Simulation summary

## wurtzite ZnO (P63mc), vacancy of Zn next to interstitial H, charge 0, spin 1/2, about C1 symmetry, nucleus: O with 4 Zn at 1.96 to 1.99 Å, 3.03 Å from the atom with the most spin
HSE06 hybrid DFT results
¹⁷O isotropic hyperfine coupling constant: -3.25 MHz
b(¹⁷O) in A∥ = a + 2b: -5.45 MHz
C_Q(¹⁷O): -0.57 MHz
η_Q: 0.30
spin-up minus spin-down electron count in the atom's Voronoi cell: 0.029 electrons
s-projected spin magnetization within the atom's PAW sphere: 0.001 electrons